r2SCAN+rVV10 gives Pd(111) slab, initially bare, with F surface coverage of 3.8 atoms per square nanometre (0.79 nm² cell) (remark: from a provisional projection; its electronic state is in doubt; r2SCAN+rVV10's magnetism here may be an artefact) a mean ICOHP of the intact Pd–Pd back bonds before modification, for surface Pd bonded to 1 F of the added atoms of -0.91 eV and a final-state average ICOHP of the unbroken back bonds to Pd of surface Pd atoms having 1 added F neighbours of -0.85 eV.